Computed values

Calculations on Pm-3m TiRu(100) on P42/mnm SnO2(100), fit 2 with r2SCAN+rVV10 yield a shortest distance across of 1.87 Å and an interface dipole of -2.09 eV.
With HSE06 + spin-orbit coupling, we obtain for the GaAsSb (Sb content 75%)/AlAs interface on a (110) In0.297Ga0.703As substrate an electron barrier from the first layer into the second of 0.0697 eV, a hole barrier from the first layer into the second of 1.37 eV, a theoretical first layer's gap of 0.465 eV and a theoretical second layer's gap of 1.90 eV.
Calculations on the InAlAs (In content 75%)/In0.1875Al0.8125As0.75Sb0.25 interface on a (001) In0.75Al0.25As substrate with HSE06 + spin-orbit coupling yield an electron barrier from the first layer into the second of 0.749 eV, a hole barrier from the first layer into the second of -0.0842 eV, a theoretical first layer's gap of 0.851 eV and a theoretical second layer's gap of 1.52 eV.
With r2SCAN+rVV10, we obtain for HfS3 (001) covered by ferroelectric orthorhombic HfO2 (110) a work of separation of 0.617 J/m², a shortest distance across of 2.88 Å and an interface dipole of 0.605 eV.
Calculations on the GeSn (Sn content 12.5%)/SiGe (Ge content 62.5%) interface on a (001) Si0.25Ge0.75 substrate with HSE06 + spin-orbit coupling yield an electron barrier from the first layer into the second of -0.0652 eV, a hole barrier from the first layer into the second of 0.595 eV and a theoretical second layer's gap of 0.869 eV.
With r²SCAN, we obtain for amorphous SiO2/HfO2 with a mixed-oxide dipole layer (75% Be, 25% Mo) (remark: a learned potential made the glass) an added thickness of 1.96 Å and an energy per cation from its crystalline oxide of 0.402 eV.
With r2SCAN+rVV10, we obtain for Fm-3m TiN(100) on P63/mmc Li3As(0001) a shortest distance across of 1.91 Å and an interface dipole of 0.661 eV.
With r2SCAN+rVV10 with HSE06 band edges, we obtain for tetragonal GeO2 (100) deposited on BaS (100) a valence offset (film less substrate) of -2.94 eV and a conduction offset (film less substrate) of -2.25 eV.
With r2SCAN+rVV10, we obtain for GaSb (110) covered by YPt2 (110) (remark: this method failed a lab check: work of separation) a work of separation of 1.98 J/m².
Calculations on the Ag host with La solute at T = 750 K with r²SCAN yield a free energy of segregation to grain boundaries of -0.918 eV, a segregation energy at the deepest site of -1.13 eV and a volume added per dissolved atom of 19.2 Å³.
Calculations on single-layer Sb2Te3 contacted by Ti2CCl2 with r2SCAN+rVV10 yield a unrelaxed work of separation of 0.230 J/m², a spacing of 3.57 Å, a work function of the contact of 4.65 eV and a change of vacuum level on adding the sheet of 0.0421 eV.
Calculations on the ZnCdSe (Zn content 68.75%)/ZnSeTe (Te content 25%) interface on a (001) Zn0.75Cd0.25Se substrate with HSE06 + spin-orbit coupling yield an electron barrier from the first layer into the second of 0.389 eV, a hole barrier from the first layer into the second of -0.355 eV, a theoretical first layer's gap of 1.91 eV and a theoretical second layer's gap of 1.94 eV.